| Compound | Theory | Remark | Adatom–Ta bond length (shortest) at the lowest-barrier diffusion transition state [Å] | h_TS of the easiest hop (zero at the clean surface's outermost atom) [Å] | Bader charge at the saddle point of the lowest-barrier hop [e] | abs(μ_spin) on the adatom (Hirshfeld, easiest-hop saddle) [μ_B] |
|---|---|---|---|---|---|---|
| Mo monomer on Ta(110) with a quarter of the first-layer atoms replaced by Pb | r2SCAN+rVV10 | the added element's arrangement is assumed | 2.27 | 0.97 | -0.18 | 0.24 |